Within PBEsol, O8 Pb1 Sn3 (space group Pm) ((001) biaxial strain, ε$_∥$ = +2%, ε$_⊥$ = 0) is found to have an E$_{onset}$ (α = 10 μm⁻¹) of 2.174 eV, a power reflection coefficient at 589 nm of 20.27 %, an optical constant n at 589 nm of 2.551, a 589 nm extinction coefficient of 0.435, an optical constant n at 193 nm of 2.186 and a 193 nm extinction coefficient of 0.539.
F1 N1 S1 (space group P$\bar{4}$2$_1$c) was studied in evGW0@r2SCAN, where its E$_{onset}$ (α = 10 μm⁻¹) equals 6.848 eV, its power reflection coefficient at 589 nm equals 7.557 %, its optical constant n at 589 nm equals 1.758, its 589 nm extinction coefficient equals 0.000, its optical constant n at 193 nm equals 2.179 and its 193 nm extinction coefficient equals 0.001.
Within HSE06, K2Al2Se3S (space group Pm) (on the lattice of Rb2Al2Se3S) is found to have an E$_{onset}$ (α = 10 μm⁻¹) of 4.733 eV, a power reflection coefficient at 589 nm of 11.15 %, an optical constant n at 589 nm of 2.003, a 589 nm extinction coefficient of 0.000, an optical constant n at 193 nm of 2.559 and a 193 nm extinction coefficient of 1.252.
Within HSE06+D3(BJ), Al5H9 (space group I4mm) is found to have an E$_{onset}$ (α = 10 μm⁻¹) of 3.552 eV, a power reflection coefficient at 589 nm of 12.76 %, an optical constant n at 589 nm of 2.111, a 589 nm extinction coefficient of 0.000, an optical constant n at 193 nm of 1.744 and a 193 nm extinction coefficient of 0.983.